Computed values

DFT (r2SCAN) predicts that Sc2Ti4Al3N3 (space group C2/c) has an average Bader charge of Sc of 1.60 e, an average Bader charge of Ti of 1.37 e, an average Bader charge of Al of -0.97 e and an average Bader charge of N of -1.92 e.
r2SCAN+U predicts that AcCrMoO6 (space group P312) has an average Bader charge of Cr of 1.89 e, an average Bader charge of Ac of 2.43 e, an average Bader charge of Mo of 2.92 e and an average Bader charge of O of -1.21 e.
DFT (r2SCAN) predicts that Ba2Rh6SnAs (space group R-3) has an average Bader charge of Ba of 1.27 e, an average Bader charge of Rh of -0.43 e, an average Bader charge of Sn of 0.32 e and an average Bader charge of As of -0.26 e.
DFT (r2SCAN) gives MnFeCo2Ga4 (space group C2/m) an average Bader charge of Mn of 0.43 e, an average Bader charge of Fe of 0.18 e, an average Bader charge of Co of -0.22 e and an average Bader charge of Ga of -0.04 e.
DFT (r2SCAN) gives Ca3Ag3Al (space group C2/m) an average Bader charge of Ca of 1.36 e, an average Bader charge of Ag of -1.54 e and an average Bader charge of Al of 0.54 e.
DFT (r2SCAN) gives MgAu2 (space group Cmcm) an average Bader charge of Mg of 1.63 e and an average Bader charge of Au of -0.82 e.
DFT (r2SCAN) gives Cu2HfGa (space group Fm-3m) an average Bader charge of Cu of -0.67 e, an average Bader charge of Hf of 1.51 e and an average Bader charge of Ga of -0.17 e.
DFT (r2SCAN) gives Ca8Pd2Ag (space group Cm) an average Bader charge of Ca of 1.08 e, an average Bader charge of Pd of -3.07 e and an average Bader charge of Ag of -2.47 e.
DFT (r2SCAN) predicts that WFe2B (space group Cmcm) has an average Bader charge of W of 0.67 e, an average Bader charge of Fe of 0.12 e and an average Bader charge of B of -0.90 e.
r2SCAN+rVV10 predicts that C8H6Cl2CuN2 (space group C2/m) has an average Bader charge of Cu of 1.03 e, an average Bader charge of C of 0.27 e, an average Bader charge of N of -1.28 e, an average Bader charge of H of 0.11 e and an average Bader charge of Cl of -0.63 e.
DFT (r2SCAN) predicts that Sc3ZrAg2 (space group P4/mmm) has an average Bader charge of Sc of 1.36 e, an average Bader charge of Zr of -0.95 e and an average Bader charge of Ag of -1.56 e.
DFT (r2SCAN) gives Sr2Pd6BP (space group R-3m) an average Bader charge of Sr of 1.41 e, an average Bader charge of Pd of -0.40 e, an average Bader charge of B of 0.07 e and an average Bader charge of P of -0.48 e.
DFT (r2SCAN) predicts that CaLa2Co4Ga2 (space group C2/m) has an average Bader charge of Ca of 1.31 e, an average Bader charge of La of 1.24 e, an average Bader charge of Co of -0.66 e and an average Bader charge of Ga of -0.58 e.
DFT (r2SCAN) predicts that Mg6AuZn5 (space group P2/m) has an average Bader charge of Mg of 1.56 e, an average Bader charge of Au of -2.39 e and an average Bader charge of Zn of -1.39 e.
DFT (r2SCAN) predicts that Zr2Cr3Si (space group Cmcm) has an average Bader charge of Zr of 1.14 e, an average Bader charge of Cr of -0.27 e and an average Bader charge of Si of -1.46 e.
DFT (r2SCAN) predicts that Ca5Ir19Si12 (space group P-62m) has an average Bader charge of Ca of 1.42 e, an average Bader charge of Ir of -1.27 e and an average Bader charge of Si of 1.42 e.
r2SCAN+rVV10 predicts that NaAc2TaS6 (space group R-3) has an average Bader charge of Na of 0.84 e, an average Bader charge of Ac of 2.13 e, an average Bader charge of Ta of 2.30 e and an average Bader charge of S of -1.23 e.
DFT (r2SCAN) gives Na4PbPd3O8 (space group C2/m) an average Bader charge of Na of 0.87 e, an average Bader charge of Pb of 2.03 e, an average Bader charge of Pd of 1.03 e and an average Bader charge of O of -1.08 e.
r2SCAN+U gives BaNiRuO6 (space group C2) an average Bader charge of Ba of 1.71 e, an average Bader charge of Ni of 1.50 e, an average Bader charge of Ru of 2.34 e and an average Bader charge of O of -0.93 e.
DFT (r2SCAN) predicts that SrLaRu2Si2 (space group P4mm) has an average Bader charge of Sr of 1.28 e, an average Bader charge of La of 1.25 e, an average Bader charge of Ru of -0.99 e and an average Bader charge of Si of -0.27 e.
r2SCAN+rVV10 gives Sr6As2PI3 (space group C2/m) an average Bader charge of Sr of 1.45 e, an average Bader charge of As of -2.02 e, an average Bader charge of P of -2.05 e and an average Bader charge of I of -0.86 e.
DFT (r2SCAN) predicts that Li2MnZrS4 (space group P2/m) has an average Bader charge of Li of 0.91 e, an average Bader charge of Mn of 1.29 e, an average Bader charge of Zr of 2.21 e and an average Bader charge of S of -1.33 e.
r2SCAN+rVV10 gives LiBa2GeH (space group P2_1/m) an average Bader charge of Li of 0.85 e, an average Bader charge of Ba of 1.13 e, an average Bader charge of Ge of -2.30 e and an average Bader charge of H of -0.81 e.
r2SCAN+rVV10 gives Fr2GeS3 (space group C2/m) an average Bader charge of Fr of 0.83 e, an average Bader charge of Ge of 1.41 e and an average Bader charge of S of -1.02 e.
r2SCAN+rVV10 predicts that BaTe (space group P6_3/mmc) has an average Bader charge of Ba of 1.41 e and an average Bader charge of Te of -1.41 e.
r2SCAN+rVV10 predicts that C14H12CdN4OS2 (space group C2/c) has an average Bader charge of Cd of 1.25 e, an average Bader charge of C of 0.19 e, an average Bader charge of O of -1.19 e, an average Bader charge of N of -1.30 e, an average Bader charge of H of 0.19 e and an average Bader charge of S of 0.11 e.
DFT (r2SCAN) predicts that NaLaNb4O12 (space group I4/mmm) has an average Bader charge of Na of 0.91 e, an average Bader charge of La of 2.21 e, an average Bader charge of Nb of 2.93 e and an average Bader charge of O of -1.24 e.
DFT (r2SCAN) gives Cr4Rh3Ir2 (space group C2/m) an average Bader charge of Cr of 0.89 e, an average Bader charge of Rh of -0.54 e and an average Bader charge of Ir of -0.96 e.
r2SCAN+rVV10 gives FrK2Br3 (space group P-3m1) an average Bader charge of Fr of 0.83 e, an average Bader charge of K of 0.84 e and an average Bader charge of Br of -0.84 e.
r2SCAN+rVV10 predicts that K3Sc2PaTe6 (space group C2/m) has an average Bader charge of K of 0.78 e, an average Bader charge of Sc of 1.67 e, an average Bader charge of Pa of 1.86 e and an average Bader charge of Te of -1.26 e.
r2SCAN+rVV10 gives PuOCl2 (space group Immm) an average Bader charge of Pu of 2.37 e, an average Bader charge of O of -1.07 e and an average Bader charge of Cl of -0.65 e.
DFT (r2SCAN) predicts that Y2Pd3Ga5 (space group Cmc2_1) has an average Bader charge of Y of 1.69 e, an average Bader charge of Pd of -1.14 e and an average Bader charge of Ga of 0.01 e.